Q: What does r2SCAN+rVV10 give for V2TeSe3 (Pm)?
A: The formation energy is -0.77 eV atom⁻¹.

Q: What does r2SCAN give for Sc4MoN4 (P4/nmm)?
A: The calculated band-gap energy is 0.00 eV.

Q: What does r2SCAN give for a (0001) slab of W2Be2C3 (R-3m)?
A: The specific surface energy is 1.45 J m⁻².

Q: What does r2SCAN give for ZrTi2Co (P4/mmm)?
A: The average volume per atom is 16.6 Å3/atom.